Calculated properties

the aqueous cleavage of the Si-C bond of SiF3-CH3 (a cluster model of a low-k organosilicate) by F⁻, 2 further explicit waters, etchant at 1 mol/L, associative path by LC-ωPBE-D3(BJ)/SMD//B3LYP-D4 (remark: this method missed its lab check; the change with temperature is unreliable) -> log10 of the Eyring rate per bond in s⁻¹ (80 °C, 1 mol/L of etchant) -6.2